Simulation summary

| Compound | System | Method | Remark | O 1s XPS binding energy shift (initial-state approximation) referenced to the mean of all O sites in the defect-free film [eV] | Initial-state chemical shift of the O 1s XPS binding energy from the same atom's defect-free value [eV] |
|---|---|---|---|---|---|
| amorphous indium gallium zinc oxide with an atomic ratio of In:Ga:Zn = 2:1:3 | O atom (bonded to 2 In and 1 Ga; 3.04 Å from the defect) at an O vacancy (charge +2; the missing O was bonded to 3 In and 1 Ga; nearest metals In at 2.2 Å, In at 2.3 Å, In at 2.5 Å, Ga at 2.6 Å and Ga at 3.1 Å) | DFT-r2SCAN | not checked against measurements; a learned potential made the glass; without the cell's charged background, about 0.2 eV higher per unit of positive charge; with the core hole its sign may differ | -0.36 | 0.06 |
| amorphous gallium-zinc oxide (1:2 Ga:Zn) | O atom (bonded to 4 Zn; 3.25 Å from the defect) at an O vacancy (charge 0; the missing O was bonded to 4 Zn; nearest metals Zn at 1.7 Å, Zn at 1.8 Å, Zn at 2.0 Å, Zn at 3.1 Å and Zn at 3.3 Å) | DFT-r2SCAN | not checked against measurements; a learned potential made the glass; with the core hole its sign may differ | -0.15 | 0.01 |
| amorphous Ga-Zn oxide (Ga:Zn = 1:5) | O atom (bonded to 3 Ga; 2.89 Å from the defect) at an O vacancy holding one H (charge +1; as H on metal; the missing O was bonded to 1 Ga and 3 Zn; nearest metals Ga at 1.8 Å, Zn at 2.1 Å, Zn at 2.6 Å, Zn at 2.8 Å and Ga at 3.2 Å) | DFT-r2SCAN | not checked against measurements; a learned potential made the glass; without the cell's charged background, about 0.2 eV higher per unit of positive charge; with the core hole its sign may differ | 0.24 | -0.01 |
| amorphous In-Ga-Zn oxide (In:Ga:Zn = 3:1:1) | O atom (bonded to 2 In and 1 Zn; 3.43 Å from the defect) at an O vacancy holding two H (charge +2; as one H on metal and a hydroxyl; the missing O was bonded to 1 In and 2 Ga; nearest metals Ga at 1.9 Å, Ga at 2.2 Å, In at 2.8 Å, In at 3.4 Å and In at 3.5 Å) | DFT-r2SCAN | not checked against measurements; a learned potential made the glass; without the cell's charged background, about 0.2 eV higher per unit of positive charge; with the core hole its sign may differ | -0.21 | 0.03 |